How well do first-principles methods describe arsenopyrite-type FeAsTe?

Density
- calculated, r2SCAN: 7.98 g/cm³
- calculated, PBEsol: 8.23 g/cm³
- calculated, HSE06: 8.119 g/cm³
- calculated, r²SCANh: 8.06 g/cm³
- calculated, r²SCAN+rVV10: 8.07 g/cm³
- expt.: 7.98 g/cm³ (arsenopyrite type, 298 K, X-ray density)